DFT results

Q: What does r²SCAN+rVV10 give for a polar o-phase (Pca21) HfO₂ (101) film with 8 layers of metal ions and vacuum on both sides (polar axis ∥ c, double-sided H₂O adsorption at 3 per 36 Å² per face) (remark: not checked against measurements; it may have no barrier to the lower form; only metastable)?
A: The change from the bulk in the spacing between cation layers 7 and 8 (counted from the polarization's positive face) is 3.6 %.

Q: What does r²SCAN+rVV10 give for a free-standing (110) film of 8 cation layers cut from monoclinic (P21/c) Hf0.5Zr0.5O2 (Hf and Zr in alternate planes, with 1 NH3 taken up on each face per 38 Å² cell) (remark: not checked against measurements; sensitive to the arrangement of H)?
A: The change from the bulk in the spacing between cation layers 7 and 8 (counted from the face with the higher vacuum level) is -15.6 %.